DFT results

compound  space group  case  functional  remark  result
Si  Fd-3m  Sn on Si's site at the 90° Shockley partial, Burgers vector 1/6⟨112⟩, line along ⟨110⟩, glide plane (111), core structure: glide set, with the single-period reconstruction, one defect per 15.4 Å of line  r2SCAN  -  distance between tin and its closest atom in the bulk, charge 0 2.53 Å; net charge on the tin atom from Löwdin population analysis, for the bulk defect with total charge 0 0.17 e; relaxation volume in the bulk, charge state 0 11.8 Å^3
an extra Sn atom in amorphous SiO2  -  charge +1, mean over cells' lowest sites  r2SCAN  this method missed its lab check; a learned potential made the glass  shortest interatomic distance from Sn 2.42 Å